compound  system  method  remark  κ_lat(300 K) at a defect concentration of 1×10²¹ cm⁻³ [W/mK]
4H-CSi  O dopant on a C site (OC), 4H, hexagonal carbon site, +1 charge state with 1 unpaired electron, electron-phonon scattering neglected, isotropic average  HSE06 (partly with r2SCAN force constants) + T-matrix and Boltzmann transport  the same calculation in r2SCAN missed its lab check on dopants that give free carriers; the defect's scattering is probably a little low; leaves out scattering by the defect's spin or reorientation; rough, as it's largely extrapolated to long waves; from a small supercell, whose images affect the defect strongly  88.7